{"compound": "hexagonal La2O3", "space_group": "No. 164", "system": "nitrogen substitutional on oxygen (N_{O}), charge -1, at a 4-fold site of O, C3v symmetry, local vibrational mode: the only one, 2-fold degenerate", "method": "PBEsol at r2SCAN's lattice", "remark": "its lab check passed, but had no case like this; may lie within the host's longitudinal optical band", "wave number within the harmonic approximation [cm^-1]": 542}
{"compound": "β-Ga2O3", "system": "hydrogen–beryllium defect pair (H_{i}–Be_{Ga}), charge +1, spin 1/2, on the Ga site with 4 O at a mean 1.84 Å, about C1 symmetry, nucleus: O with 3 Ga at 1.87 to 1.99 Å, 2.41 Å from the atom with the most spin", "method": "PBEsol on HSE06 geometries", "isotropic ¹⁷O HFCC [MHz]": -32.5, "anisotropic ¹⁷O hyperfine coupling constant b (A∥ = a + 2b) [MHz]": -41.4, "quadrupolar coupling constant χ of oxygen-17 [MHz]": 0.92, "Voronoi atomic spin population ρ [electrons]": 0.260}